DFT results

Compound  Symmetry  Method  Remark  E_form [eV atom⁻¹]
Mo4Ta4W3  C2/m, monoclinic  r²SCAN+SOC  doubtful: it includes the strain energy of another functional's geometry  -0.10
AuBaBiPtSb  P21/m, monoclinic  rSCAN  doubtful: it includes the strain energy of another functional's geometry  -0.73